First-principles data

HSE06 gives RbAgSiCl6 in #149 (under 2 GPa pressure) a calculated smallest valence-to-conduction band gap at the same k-point of 4.359 eV and a median optical transition energy of 11.16 eV.
revTPSS predicts that Sr2SnF8 in #12 has a calculated smallest valence-to-conduction band gap at the same k-point of 4.559 eV.
DD-r²SCANH predicts that C4H8N2O2Se in P-1 (+1% biaxial strain in the (010) plane) has a calculated smallest valence-to-conduction band gap at the same k-point of 5.025 eV.
HSE06 gives BaSrAl4S8 in #21 (biaxial ε∥ = +2%, (100) plane) a calculated smallest valence-to-conduction band gap at the same k-point of 4.905 eV, an E_strain of 4.125 meV/atom and a direction-averaged in-plane stress σip (positive for tension) of 1.268 GPa.